monoclinic ZrO2 (P21/c), Ge_Zr-O_i pair, charge +1, spin 1/2, about C1 symmetry, nucleus: O with 4 Zr at 2.14 to 2.28 Å, 2.79 Å from the atom with the most spin
functional: hybrid DFT (HSE06)
principal component of A(¹⁷O) with the smallest absolute value: -1.47 MHz
¹⁷O principal hyperfine coupling constant (middle by magnitude): -1.54 MHz
largest-magnitude principal value of the ¹⁷O hyperfine tensor: -10.1 MHz
core-polarisation term of the isotropic ¹⁷O HFCC: 2.17 MHz

theta-Al2O3, H_i-H_i pair, charge +1, spin 1/2, about C1 symmetry, nucleus: O with 3 Al at 1.74 to 1.83 Å, 2.46 Å from the atom with the most spin
functional: hybrid DFT (HSE06)
remark: this charge is never the stable one
principal component of A(¹⁷O) with the smallest absolute value: -24.1 MHz
¹⁷O principal hyperfine coupling constant (middle by magnitude): -24.2 MHz
largest-magnitude principal value of the ¹⁷O hyperfine tensor: -45.4 MHz
core-polarisation term of the isotropic ¹⁷O HFCC: 5.08 MHz

ordered Hf0.5Zr0.5O2 (Pc), Mg_Hf-Sr_Hf pair, polar orthorhombic phase, Hf and Zr in alternate (001) planes, charge -1, spin 1/2, about C1 symmetry, nucleus: O with 1 O at 1.33 Å, 1 Mg at 2.04 Å, 1 Sr at 2.42 Å and 1 Zr at 2.50 Å, 1.33 Å from the atom with the most spin
functional: hybrid DFT (HSE06)
remark: this charge is never the stable one
principal component of A(¹⁷O) with the smallest absolute value: 38.1 MHz
¹⁷O principal hyperfine coupling constant (middle by magnitude): 40.9 MHz
largest-magnitude principal value of the ¹⁷O hyperfine tensor: -205 MHz
core-polarisation term of the isotropic ¹⁷O HFCC: 67.0 MHz

α-quartz SiO2, Hf_Si-Sn_Si pair, charge -1, spin 1/2, about C1 symmetry, nucleus: O with 1 Si at 1.59 Å and 1 Sn at 1.99 Å, 1.99 Å from the atom with the most spin
functional: hybrid DFT (HSE06)
remark: a lower, rearranged state exists
principal component of A(¹⁷O) with the smallest absolute value: -40.6 MHz
¹⁷O principal hyperfine coupling constant (middle by magnitude): -40.9 MHz
largest-magnitude principal value of the ¹⁷O hyperfine tensor: -69.4 MHz
core-polarisation term of the isotropic ¹⁷O HFCC: 6.93 MHz